Computed values

We ran PET-MAD-S 1.6 (machine-learned potential) on a neutral Zn vacancy defect (Vac_{Zn}) (next to 2 La, 1 Rh and 9 Zn) in LaRhZn11 (#2) (26-atom host supercell, chemical potentials taken from the elemental phases) and found that its E_f is 0.95 eV.
When Rb2PdPtO4 (Pm) is calculated with AM05, the DOS within ~0.4 eV of E_F is 0.710 states/eV per atom.
When a sheet of YBr3 (R-3) (1 layer) is calculated with HISS, the CBM depth below vacuum is 2.96 eV.
When Ge substituting for As (6-fold site) in SrAs3 (C2/m) (8.33% Ge) is calculated with r²SCAN, the lattice parameter along the a axis is 9.729 angstrom, the length of lattice vector b is 7.628 angstrom, the unit-cell parameter c is 5.950 angstrom, the average distance from the impurity site to the 2 nearest atoms is 2.466 angstrom and the volumetric strain based on volume per atom is -0.172 %.